Computed values

We ran PBEsol on NaLaZr2O6 (R3) (on the lattice of NaLaTi2O6) and found that its C13 is 196.7 GPa, its C33 is 296.9 GPa, its C44 is 33.59 GPa, its Poisson's ratio (Voigt–Reuss–Hill average) is 0.415, its polycrystalline longitudinal elastic wave velocity vl is 7.014 km s⁻¹ and its polycrystalline shear wave velocity is 2.673 km s⁻¹. We ran r2SCAN on Hf2OsPdP2 (P-4m2) and found that its mass density is 11.12 g/cm3, its mean distance to the closest neighbouring atom is 2.547 Å, its a is 4.212 Å, its cell parameter along the c axis is 6.026 Å and its average nearest-neighbor distance at the 8-coordinate Os site is 2.565 Å. We ran HSE12 on SrMg2La (Fm-3m) and found that its computed electronic band gap is 0.0 eV. When La2Pt3In3 (Amm2) is calculated with r2SCAN, the DOS near EF (about ±0.2 eV) is 0.468 states/eV per atom.